Q: What does HSE06 give for a C vacancy near the SiO$_2$ interface on both polar faces of 4H-SiC (model 3) (0.7 Å into the 4H-SiC from interface 2, the C face, (000-1), of 4H-SiC against SiO2, at a site bonded to 4 Si) (remark: one site in one model; one charge is only metastable; the defect moves or rebonds away from this site; includes a wider rearrangement of the stack; this method missed its lab check)?
A: The +1/0 trap level above the valence band edge of 4H-SiC is -0.74 eV, the (+1/0) level below E$_C$ of 4H-SiC is 3.87 eV, the E(+1/0) − E$_V$, with E$_V$ of amorphous SiO$_2$ is 1.91 eV, the trap level (+1/0) below E$_C$ of a-SiO$_2$ is 5.56 eV, the 0/-1 trap level above the valence band edge of 4H-SiC is 5.33 eV and the (0/-1) level below E$_C$ of 4H-SiC is -2.19 eV.